DFT results

Q: What does vdW-DF-C09 give for ScAgBr4 (P2/m, #10) (under uniaxial strain of -1.6% in the [001] direction) (remark: doubtful)?
A: The electron effective mass is 1.43 m_e.